NbBiO$_{4}$ (#36) by GGA-PBEsol → hole effective mass m$_{h}$* harmonically averaged over directions 1.457 mₑ
InN, $\mathrm{Mo_{In}}$ center, sublattice concentration 1/18 by PBEsol+DMFT → maximum long-time d-shell magnetic moment in the paramagnetic phase 1.616 μB, instantaneous d-shell moment (maximum over sites) 2.123 μB
InPd$_{2}$Sb (001) surface (#14), d$_{slab}$ = 15.4 Å by N12 → E$_{vac}$ − E$_{F}$ 4.04 eV
RuPu (#221) by MGGAC (remark: doubtful) → DOS near E$_{F}$ (about ±0.2 eV) 0.648 states/eV per atom, Fermi velocity averaged over the Fermi surface 2.849 10⁵ m/s, spin polarisation in the vicinity of the Fermi level 27.67 %, largest atomic spin magnetic moment 4.539 μB
Mg$_{3}$S$_{2}$Se (#9), $\mathrm{v_{S}}^{×}$ center (site 2 of 2), 48-atom simulation cell, with respect to the elemental phases by MACE-MPA-0 (machine-learned potential) → formation enthalpy 4.60 eV
Ru$_{3}$Mn$_{3}$V$_{2}$ (#160), $\mathrm{Va_{Mn}}^{×}$ center (next to 1 Mn, 7 Ru and 6 V), 32-atom simulation cell by r²SCAN (remark: doubtful) → DOS near E$_{F}$ (about ±0.4 eV) 0.821 states/eV per atom, spin polarisation in the vicinity of the Fermi level 7.17 %, net spin magnetization integrated over the cell 38.2 μB, largest atomic spin magnetic moment 3.770 μB
SnAg$_{5}$Sc$_{6}$ (001) surface (#71), d$_{slab}$ = 7.2 Å by GGA-PBEsol → E$_{vac}$ − E$_{F}$ 3.71 eV
Sc$_{8}$P$_{2}$As$_{2}$BiSb$_{3}$ (#12) by r²SCAN → energy relative to the composition-weighted average of Sc$_{4}$PAsBi$_{2}$ and Sc$_{4}$PAsSb$_{2}$ in their Imma forms -4.777 meV per atom
Bi$_{3}$Ba$_{7}$O$_{2}$ (#139), $\mathrm{v_{Ba}}^{×}$ center (site 2 of 3), 24-atom simulation cell, with respect to the elemental phases by r²SCAN → formation enthalpy 1.35 eV
Cu$_{5}$Pt$_{4}$ (#139) by MACE-MPA-0 (machine-learned potential) → bulk modulus B 175 GPa
Hg6Cd2Se3STe4 (Pm) by r²SCAN → mean interatomic distance between selenium and its 4 nearest neighbouring atoms 2.710 angstrom, mean interatomic distance between sulfur and its 4 nearest neighbouring atoms 2.625 angstrom
Ti$_{3}$HfC$_{2}$Si$_{2}$ (#6), $\mathrm{v_{Ti}}^{×}$ center (site 3 of 3), 32-atom simulation cell by HSE → DOS near E$_{F}$ (about ±0.4 eV) 0.314 states/eV per atom
Mg$_{2}$C (110) surface (#225), d$_{slab}$ = 11.5 Å by HSE → calculated minimum vertical band gap 1.184 eV
AlHf$_{3}$N (#63) by HISS → calculated band-gap energy 0.00 eV
YHBrI, $\mathrm{v_{Y}}^{×}$ center in a sheet, 36-atom simulation cell by GGA-PBEsol (remark: doubtful) → conduction band minimum below the vacuum level 5.41 eV
Ba3Pd2Cu2 (C2/m), (010) surface, 8.7 Å film by GGA-PBEsol → surface energy 0.72 J/m2
Ag9Cu (P4/m), (101) surface, 6.8 Å film by HSE (remark: doubtful: it includes the strain energy of another functional's geometry) → surface energy 0.95 J/m2
Br3NaSn (Cmc2_1), nanosheet, 2-layer-thick film by r2SCAN+rVV10 → mean nearest-neighbour distance 2.852 angstrom, distance between the outermost atomic planes 17.40 angstrom, average layer-to-layer distance 10.21 angstrom
CoZrBC (100) surface (#129), d$_{slab}$ = 6.7 Å by r²SCAN → surface energy 3.03 J/m2
Y2Ni2Te (P-6m2), (11-20) surface, 4.0 Å film by HSE → DOS near E$_{F}$ (about ±0.2 eV) 0.493 states/eV per atom
In$_{2}$Cs$_{4}$S$_{5}$ (#2) by RS-DDH → calculated max. energy gap near E$_{F}$ 4.147 eV, calculated occupied-unoccupied gap 4.147 eV
La2Ir2Al2Ga (C2/m) by vdW-DF3-opt1 → DOS near E$_{F}$ (about ±0.4 eV) 0.598 states/eV per atom
W$_{2}$Ta$_{5}$ (#166) by HSE → calculated band-gap energy 0.00 eV
Pb2SeTe (Pm), As substituting for Te (site 3 of 3), 1 in 6 by r2SCAN+rVV10 (remark: doubtful) → energy of substitution 1.08 eV